Calculated properties

* Bi₂CaSrF₁₀ (#5): DFT (r2SCAN) mean distance from Sr to its 8 nearest neighbours 2.572 Å, mean distance from Ca to its 8 nearest neighbours 2.495 Å
* BiLaNa₂Te₃S (#6): DFT (r2SCAN) mean electronic relative permittivity 7.764, long-wavelength refractive index (mean over directions) 2.787
* La₂MgGeO₆ (#148): DFT-PBEsol lowest optical phonon at the zone centre (negative if imaginary) 26.40 cm⁻¹
* Ni₂NbSi₂ (#139): HISS lowest optical phonon at the zone centre (negative if imaginary) 168.2 cm⁻¹
* Ba2AlBiO6 (Fm-3m): hybrid DFT (HSE06) theoretical smallest direct gap 1.455 eV
* SbInS₃ (#161): vdW-DF energy of formation -0.56 eV per atom
* ZrGeO4 (Cmmm): DFT (r2SCAN) mean electron mass 0.40 electron masses
* AlIn₄AgSe₈ (#111): PBEsol+U hole mass (harmonic mean over directions) 0.990 m_e
* Cd₂SeTe (#115), uniaxially strained by -2.25% along [001]: DFT (r2SCAN) lattice constant a 4.539 Å, lattice constant c 6.184 Å, density 5.623 g/cm³, mean distance to the nearest neighbour 2.716 Å, shortest distance from Te to its first shell of neighbours 2.811 Å, longest distance from Te to its first shell of neighbours 2.811 Å
* Ta2NiIrPt2Zn2 (C222), +1.6% biaxial strain in the (001) plane: DFT (r2SCAN) (remark: without LO-TO splitting) top optical phonon 225 cm⁻¹
* MnBaP (#129): HSEsol (remark: doubtful: it relaxed to a cell whose proportions differ from the given one's by over 8%) lowest optical phonon at the zone centre (negative if imaginary) 61.39 cm⁻¹
* fergusonite LaNbO4 (C2/c): PET-OMat-S (machine-learned potential) (remark: doubtful) mean lattice thermal conductivity at 300 K 3.108 W/(m K), mean lattice thermal conductivity at 300 K with a single isotope of each element 3.109 W/(m K)
* Mg2SnSiN4 (I-42m), -4.5% uniaxial strain along [100], other dimensions held: r2SCAN+D3(BJ) (remark: without LO-TO splitting) top optical phonon 846 cm⁻¹
* ZnCuRhAu (#216): PET-OMat-S (machine-learned potential) bulk modulus 158 GPa
* AlGa₃BAs₅ (#160): GFN1-xTB (tight binding) shear modulus (Hill average) 30.92 GPa, Young's modulus (Hill average) 80.98 GPa, elastic constant C11 113.4 GPa, elastic constant C12 54.92 GPa, elastic constant C13 40.55 GPa, elastic constant C33 140.0 GPa
* Ga₂SeS₄ (#12): r2SCAN+D3(BJ) mean distance from Se to its nearest neighbour 2.540 Å, mean distance from S to its nearest neighbour 2.263 Å
* Al₂Hf₃B₄ (#155), uniaxially strained by -1.6% along [1-100]: DFT-PBEsol (remark: without LO-TO splitting) top optical phonon 783 cm⁻¹
* HgZnAu₄Cd₂Ba₂ (#21): DFT-PBEsol (remark: without LO-TO splitting) top optical phonon 147 cm⁻¹
* Ir2Ni (P-3m1), -1% uniaxial strain along [11-20]: DFT-PBEsol density of states within about 0.2 eV of the Fermi level 1.295 states/eV per atom, mean Fermi velocity 3.902 10⁵ m/s, spin polarisation near the Fermi level -4.79 %, largest spin moment on one atom 0.086 μB, energy relative to the unstrained cell 2.133 meV/atom, uniaxial stress, positive in tension -5.389 GPa
* GaAgSc (#44): PET-OMat-S (machine-learned potential) energy of formation -0.45 eV per atom
* Au₃AgLi₄O₄ (#12): DFT (r2SCAN) energy of formation -1.01 eV per atom
* CuPd₂V (#139): PET-OMat-S (machine-learned potential) bulk modulus 164 GPa
* β-cobalt aluminide, strained +3.6% in shear between [110] and [001]: PET-MAD-S 1.6 (machine-learned potential) energy relative to the unstrained cell 7.263 meV/atom, shear stress 5.807 GPa
* Al₂InNP₂ (#44): PET-OMat-S (machine-learned potential) shear modulus (Hill average) 49.28 GPa, Young's modulus (Hill average) 125.3 GPa, Poisson's ratio (Hill average) 0.271, Vickers hardness (empirical estimate) 7.441 GPa, longitudinal speed of sound in a polycrystal 6.576 km/s, transverse speed of sound in a polycrystal 3.686 km/s
* A15 Cr3Pt (Pm-3n): DFT (LDA) (remark: doubtful: it includes the strain energy of another functional's geometry) energy of formation -0.01 eV per atom
* Al₂Na₆AsP₃ (#8): vdW-DF-C09 volume 22.5 Å³ per atom
* Pd₂LaCaAs₂ (#164): DFT (LDA) theoretical band gap 0.00 eV
* InGa₂NSbAs (#8): r2SCAN+SOC density of states within about 0.4 eV of the Fermi level 0.046 states/eV per atom
* RhPdYGe₂ (#119): hybrid DFT (HSE06) (remark: without LO-TO splitting) top optical phonon 270 cm⁻¹
* W₂SiGe₃ (#38): hybrid DFT (HSE06) volume 14.5 Å³ per atom
* MgCN₂ (magnesium cyanamide) (#166): PET-MAD-S 1.6 (machine-learned potential) mean lattice thermal conductivity at 300 K 22.84 W/(m K), lattice thermal conductivity across the c axis at 300 K 21.76 W/(m K), lattice thermal conductivity along the c axis at 300 K 25.01 W/(m K), mean lattice thermal conductivity at 300 K with a single isotope of each element 23.65 W/(m K)
* BaSr2Zn3O6 (C2): hybrid DFT (HSE06) theoretical smallest direct gap 3.837 eV